First-principles data

| compound | symmetry | system | method | result |
|---|---|---|---|---|
| orthorhombic Fe4Co3Ni | #65 | - | r2SCAN | D(E) averaged from about 0.2 eV below to about 0.2 eV above EF 0.762 states/eV per atom; spin polarisation in the vicinity of the Fermi level -65.60 %; highest spin magnetic moment among all atomic sites 3.052 Bohr magnetons |
| tetragonal NaKMnF4 | #107 | - | PBEsol | highest spin magnetic moment among all atomic sites 4.438 Bohr magnetons |
| rhombohedral BiScO3 | #160 | - | HSE06 | calculated minimum vertical band gap 4.540 eV |
| orthorhombic AlTaO4 | #36 | - | PBE | calculated band-gap energy 3.25 eV |
| monoclinic Pb2SeTe | #12 | C2/m-ordered | PET-OMat-S (machine-learned potential) | atomic volume 32.7 Å3/atom |
| monoclinic FeNi2B3 | #12 | under +2.25% shear between [100] and [010] | MACE-MPA-0 (machine-learned potential) | strain energy per atom 1.685 meV/atom; shearing stress 3.038 GPa |
| rhombohedral HfSi2N4 | #160 | -3% equibiaxial strain in (11-20) | MACE-MPA-0 (machine-learned potential) | strain energy per atom 15.90 meV/atom; mean in-plane stress σ∥ (positive = tensile) -8.121 GPa |
| RuNi2Cu2 | I4/mmm | - | PBE | D(E) averaged from about 0.2 eV below to about 0.2 eV above EF 1.312 states/eV per atom; spin polarisation in the vicinity of the Fermi level -44.84 %; highest spin magnetic moment among all atomic sites 0.508 Bohr magnetons |
| Ba2RuTaO6 | P4/mmm | - | r2SCAN | magnetic moment per atom 0.11 Bohr magnetons per atom |
| monoclinic NiAgCu2 | #3 | +3% equibiaxial strain in (001) | EAM (force field) | strain energy per atom 11.77 meV/atom; mean in-plane stress σ∥ (positive = tensile) 4.338 GPa |
| Cu2O | Pn-3m | +3% uniaxial strain along [111] | PBE+U | lowest optical phonon frequency at Γ (imaginary shown as negative) 56.84 cm-1 |
| cubic ZnCdGa4O8 | #216 | external pressure of 2.5 GPa | CHGNet 0.3.0 (machine-learned potential) | atomic volume 11.2 Å3/atom |
| tetragonal SnTiSe4 | #82 | - | MACE-MPA-0 (machine-learned potential) | heat of formation -0.57 eV/atom |
| trigonal MgZnSe2 | #156 | - | PET-MAD-S 1.6 (machine-learned potential) | GH 21.59 GPa; modulus of elasticity (Hill average) 56.98 GPa; elastic stiffness c11 83.04 GPa; elastic stiffness c12 38.78 GPa; elastic stiffness c13 33.36 GPa; elastic stiffness c33 96.90 GPa |
| InAl3B2N6 | P3m1 | - | GW (G0W0@PBE) | calculated band-gap energy 2.02 eV |
| trigonal InGa5P3As3 | #156 | external pressure of 4.5 GPa | GW (G0W0@PBE) | calculated minimum vertical band gap 1.600 eV |